First-principles data

[HSE06] Hg8Cd7PdO16 (P21/c): density = 8.67 g/cm³, energy above competing phases = 35 meV/atom
[r2SCAN+rVV10] Sr2C13O2 (P321): density = 2.93 g/cm³, energy above competing phases = 102 meV/atom, cohesive energy = 7.07 eV/atom, states at Fermi level = 0.06 per eV per atom
[r2SCAN] Ge3 Rh2 Te3 (R-3): density = 7.37 g/cm³, energy above competing phases = -18 meV/atom, cohesive energy = 4.09 eV/atom
[r2SCAN] Hf2BN (P63/mmc): density = 12.80 g/cm³, cohesive energy = 7.29 eV/atom, states at Fermi level = 0.242 per eV per atom
[r2SCAN] Ge1 O4 Sn1 (P2₁/c): density = 6.65 g/cm³, energy above competing phases = 35 meV/atom, cohesive energy = 4.89 eV/atom
[r2SCAN] Hf2 O3 S1 (P2₁/c): density = 9.64 g/cm³, energy above competing phases = 71 meV/atom, cohesive energy = 7.27 eV/atom
[r2SCAN+U] andradite (Ca₃Fe₂Si₃O₁₂): density = 3.84 g/cm³, energy above competing phases = -19 meV/atom; vs lab value: density 3.859 g/cm³ (andradite (cubic garnet))
[r2SCAN+rVV10] Tl2SrSb4O12 (R-3): density = 6.48 g/cm³, cohesive energy = 4.50 eV/atom
[r2SCAN] Au4 Ni1 Pd4 Ta1 (Cmmm): density = 15.37 g/cm³, energy above competing phases = 2 meV/atom, cohesive energy = 4.52 eV/atom, states at Fermi level = 0.39 per eV per atom
[r2SCAN] Ca1 O4 U1 (R-3m): density = 7.44 g/cm³, cohesive energy = 6.63 eV/atom; vs lab value: density 7.45 g/cm³
[r2SCAN] Rb2NaYH6 (Fm-3m): density = 2.61 g/cm³, energy above competing phases = 77 meV/atom, cohesive energy = 2.44 eV/atom
[r2SCAN] Co1 Cu6 Ni8 (P-3m1): density = 9.26 g/cm³, energy above competing phases = 13 meV/atom, cohesive energy = 4.35 eV/atom, states at Fermi level = 0.78 per eV per atom